Computed values

[r²SCAN with a full core hole] indium zinc oxide (amorphous, 1 In per 2 Zn), O atom (neighbours Zn at 1.98 Å (which has 4 O), Zn at 2.03 Å (4 O), In at 2.20 Å (5 O), In at 2.24 Å (6 O)), defect-free, melt-quenched sample 6, broadened by 1 eV, energy scale aligned to the experimental peak of ZnO (remark: such values missed their lab check; a learned potential made the glass): O K-edge absorption onset at a cross section of 0.25 Mb = 531.83 eV, center of gravity of the O K-edge absorption from 528 to 548 eV = 538.24 eV, E_peak (O K-edge XAS, peak 1 of 2) = 533.6 eV, position of the 2nd of 2 oxygen K-edge absorption peaks = 546.6 eV